{"formula": "amorphous SiO2 with 4.1 OH per nm²", "case": "octylphosphonic acid adsorbed, 2.90 nm² cell, gas at 10 Pa", "xc": "transition-state theory on rev-vdW-DF2//r²SCAN+rVV10", "remark": "not checked against measurements; one patch of a glass that a learned potential made; the slab has a lower form", "log10(θ) at adsorption-desorption equilibrium for the intact molecule, 250 °C, reactions ignored": -1.6}